Calculated properties

* rutile-type ZrO2 (P42/mnm), +1.2% biaxial strain in the (001) plane: PET-MAD-S 1.6 (machine-learned potential) lowest ω_opt(Γ) (< 0 if imaginary) 112.2 cm-1
* MoPt (P-6m2), -1% biaxial strain in the (0001) plane: MEAM (force field) lowest ω_opt(Γ) (< 0 if imaginary) 89.13 cm-1
* LiBiHf2O6 (P4/mmm): PBE lowest ω_opt(Γ) (< 0 if imaginary) -233.3 cm-1
* Sn2GeSi (Pmm2), +1% (001) biaxial strain: GFN1-xTB (tight binding) lowest ω_opt(Γ) (< 0 if imaginary) 12.26 cm-1
* CuPt-ordered InGaSb2 (R3m), (0001) biaxial strain, ε∥ = +1.5%, ε⊥ = 0: PET-OMat-S (machine-learned potential) lowest ω_opt(Γ) (< 0 if imaginary) 31.54 cm-1
* Ba2AlTaO6 (P4/mmm): MACE-MPA-0 (machine-learned potential) lowest ω_opt(Γ) (< 0 if imaginary) 57.03 cm-1
* Sr2GaTaO6 (Fm-3m), +1% (110) biaxial strain: PBEsol lowest ω_opt(Γ) (< 0 if imaginary) -112.4 cm-1, ⟨ε∞⟩ 4.549, mean long-wavelength refractive index 2.133
* Ga2AlN3 (P63mc): PBE lowest ω_opt(Γ) (< 0 if imaginary) 79.25 cm-1
* TiAu2 (I4/mmm), +1.6% (001) biaxial strain: r2SCAN lowest ω_opt(Γ) (< 0 if imaginary) 110.5 cm-1
* CdZn3O4 (Amm2), +4.5% (001) biaxial strain: PBE lowest ω_opt(Γ) (< 0 if imaginary) 56.25 cm-1
* OsSi (Pm-3m), +4.5% shear strain between [110] and [001]: MACE-MPA-0 (machine-learned potential) lowest ω_opt(Γ) (< 0 if imaginary) 147.4 cm-1
* Zn6SnO8 (Fm-3m): LDA lowest ω_opt(Γ) (< 0 if imaginary) 62.04 cm-1
* RhNiAl2 (P4/mmm), at 6 GPa: PBE lowest ω_opt(Γ) (< 0 if imaginary) 156.3 cm-1
* GaAlNP (P3m1), -3% (10-10) biaxial strain: PET-OMAD-S (machine-learned potential) lowest ω_opt(Γ) (< 0 if imaginary) 102.1 cm-1
* HgAlW2O8 (C2/c): PET-MAD-S 1.6 (machine-learned potential) lowest ω_opt(Γ) (< 0 if imaginary) 54.19 cm-1
* PbSiGe2 (P-4m2): PBEsol lowest ω_opt(Γ) (< 0 if imaginary) 48.45 cm-1
* HfIn3N4 (Pm-3m): MACE-MPA-0 (machine-learned potential) lowest ω_opt(Γ) (< 0 if imaginary) 65.52 cm-1
* SrBiO2I (Cmcm), +1% biaxial strain in the (010) plane, other dimensions held: PBEsol lowest ω_opt(Γ) (< 0 if imaginary) 50.28 cm-1, ⟨ε∞⟩ 5.018, mean long-wavelength refractive index 2.240
* MgGa2GeN4 (I-4), +0.75% (001) biaxial strain: PET-OMat-S (machine-learned potential) lowest ω_opt(Γ) (< 0 if imaginary) 197.7 cm-1
* CuAu-ordered Ga2PAs: GFN1-xTB (tight binding) lowest ω_opt(Γ) (< 0 if imaginary) 75.25 cm-1
* NiCu2 (I4/mmm), +1.6% (001) biaxial strain: MEAM (force field) lowest ω_opt(Γ) (< 0 if imaginary) 146.5 cm-1
* GeF2 (Pnma): PBEsol lowest ω_opt(Γ) (< 0 if imaginary) -90.64 cm-1, ⟨ε∞⟩ 3.152, mean long-wavelength refractive index 1.775
* Zn3Sn2Te5 (C2/m): PET-MAD-S 1.6 (machine-learned potential) lowest ω_opt(Γ) (< 0 if imaginary) -86.70 cm-1
* Cu4NH (P-43m), fixed Cu4NF cell: SevenNet-l3i5 (machine-learned potential) lowest ω_opt(Γ) (< 0 if imaginary) -73.22 cm-1
* CoRuNi2Si4 (Pm): MACE-MPA-0 (machine-learned potential) lowest ω_opt(Γ) (< 0 if imaginary) 122.6 cm-1
* tetragonal BiOCl (P4/nmm): PET-OMat-S+D3(BJ) (machine-learned potential) lowest ω_opt(Γ) (< 0 if imaginary) 72.14 cm-1
* wurtzite InSb: PBEsol lowest ω_opt(Γ) (< 0 if imaginary) 26.41 cm-1
* Mg6SeTe5 (Cmmm), +0.8% biaxial strain in the (001) plane: MACE-MPA-0 (machine-learned potential) lowest ω_opt(Γ) (< 0 if imaginary) -96.28 cm-1
* Pb3Se2Te (P-3m1), +0.75% biaxial strain in the (0001) plane: GFN1-xTB (tight binding) lowest ω_opt(Γ) (< 0 if imaginary) -57.51 cm-1
* L10 TiGa (P4/mmm), +2.4% (001) biaxial strain: PBEsol lowest ω_opt(Γ) (< 0 if imaginary) 201.2 cm-1
* CaF2-type NiSi2, under uniaxial strain of -3% in the [001] direction: GFN1-xTB (tight binding) lowest ω_opt(Γ) (< 0 if imaginary) 160.2 cm-1
* ZrSiC2 (R3m), under uniaxial strain of +2.25% in the [0001] direction: r2SCAN lowest ω_opt(Γ) (< 0 if imaginary) 142.9 cm-1